{"compound": "Zr2InN", "space_group": "P63/mmc", "method": "AM05", "remark": "doubtful: it includes the strain energy of another functional's geometry", "formation energy [eV/atom]": -1.28}
{"compound": "ordered Ca₂PCl₀.₅I₀.₅", "space_group": "R3̄m, No. 166", "method": "DFT (r2SCAN)", "volume [Å³/atom]": 27.7}
{"compound": "tin selenide", "space_group": "I4/m, No. 87", "system": "at p = 1 GPa", "method": "DFT-PBEsol", "hole mass (harmonic mean over directions) [m_e]": 0.154, "expt.": "SnSe (orthorhombic, distorted NaCl, Pnma) at ambient pressure: hole mass = 0.15 m_e"}
{"compound": "La-Co-Sn compound La₂CoSn", "space_group": "Pnma, No. 62", "method": "MACE-MPA-0 (machine-learned potential)", "volume [Å³/atom]": 28.0}